DFT results

At the DFT (PBEsol) level, Cu randomly substituted for Al in tetragonal CuAl₂ (I4/mcm) (6.2 per 100 lattice sites, or 9% of the Al sites) shows a typical Cu–Cu nearest-neighbor distance of 2.36 Å, a typical shortest Cu–Al distance for each Cu atom of 2.52 Å and a typical Al–Al nearest-neighbor distance of 2.70 Å.

At the DFT (PBEsol) level, Cu randomly substituted for Al in cubic IrAl (Pm3̄m) (6.1 per 100 lattice sites, or 12% of the Al sites) shows a typical Cu–Cu nearest-neighbor distance of 3.37 Å, a typical shortest Cu–Al distance for each Cu atom of 2.93 Å, a typical shortest Cu–Ir distance for each Cu atom of 2.57 Å, a typical Al–Al nearest-neighbor distance of 2.97 Å, a typical shortest Al–Ir distance for each Al atom of 2.55 Å and a typical Ir–Ir nearest-neighbor distance of 2.97 Å.